DFT results

ordered Ga0.25Al1.75O3 in R-3 by HSE -> theoretical band gap with spin-orbit coupling 7.46 eV, density 4.35 g/cm³, energy above competing phases 9 meV/atom
ordered Ga0.875Al0.125NbO4 in Cm by r²SCANh -> theoretical band gap with spin-orbit coupling 4.91 eV, density 5.00 g/cm³, energy above competing phases 1 meV/atom
K16TlBi7Cl40 in Cm by HSEsol -> theoretical band gap with spin-orbit coupling 2.93 eV, density 3.58 g/cm³, energy above competing phases 5 meV/atom
Bi2MoO6 in Aea2 by HSE -> theoretical band gap with spin-orbit coupling 3.48 eV, density 7.85 g/cm³, energy above competing phases -4 meV/atom; vs measured: Bi2MoO6 (Pca21): band gap = 2.6 eV; Bi2MoO6 (γ, Pca21): density = 8.25 g/cm³ (X-ray density, X-ray diffraction)
Sr16V12O39 in P1 by r²SCAN+U -> theoretical band gap with spin-orbit coupling 0.34 eV
MgSn7Nb8O28 in C2 by HSE -> theoretical band gap with spin-orbit coupling 3.51 eV, density 4.99 g/cm³, energy above competing phases 107 meV/atom
Ba5PbTa36O96 in C2 by HSE -> theoretical band gap with spin-orbit coupling 3.80 eV
TlSb15Br48 in Cm by HSE06+D3 -> theoretical band gap with spin-orbit coupling 2.89 eV, density 4.70 g/cm³, energy above competing phases 15 meV/atom
Sr8Ta15PO48 in P1 by r²SCANh -> theoretical band gap with spin-orbit coupling 4.36 eV, density 7.56 g/cm³, energy above competing phases 45 meV/atom
ordered BiAl2Te0.125Se3.875 in P1 by HSEsol -> theoretical band gap with spin-orbit coupling 1.99 eV, density 5.16 g/cm³, energy above competing phases 5 meV/atom
Rb16Li8TlAl7H48 in C2/m by r²SCANh -> theoretical band gap with spin-orbit coupling 2.88 eV, density 2.62 g/cm³, energy above competing phases 23 meV/atom
Ag8Zn16B8O31Te in Cm by r²SCANh -> theoretical band gap with spin-orbit coupling 1.20 eV, density 6.36 g/cm³, energy above competing phases 181 meV/atom
ordered Mg0.125Zn0.875Se in F-43m by HSE -> theoretical band gap with spin-orbit coupling 2.28 eV, density 4.91 g/cm³, energy above competing phases 8 meV/atom
Sr5CaNb36O96 in C2 by HSE -> theoretical band gap with spin-orbit coupling 3.40 eV
TlAg7Zn16B8O32 in I-42m by r²SCANh -> theoretical band gap with spin-orbit coupling 1.78 eV, density 6.49 g/cm³, energy above competing phases 71 meV/atom
SrCd15Be8O24 in P1 by r²SCANh -> theoretical band gap with spin-orbit coupling 2.08 eV, density 6.38 g/cm³, energy above competing phases 90 meV/atom